We ran DFT-PBEsol on Fe$_{3}$Co$_{2}$Mn [P$\bar{3}$m1] (-1% (10$\bar{1}$0) biaxial strain) and found that its magnetic moment is 2.1 μB per atom. We ran DFT-PBE on Ta$_{2}$CoC$_{2}$ [P4/mnc] and found that its magnetic moment is 0.0 μB per atom. We ran DFT-PBEsol on TiNbCo4 [F-43m] (+1.2% biaxial strain in the (111) plane) and found that its magnetic moment is 0.2 μB per atom. When CsLaMnO4 [P4/nmm] is calculated with PBE+U, the magnetic moment is 0.4 μB per atom.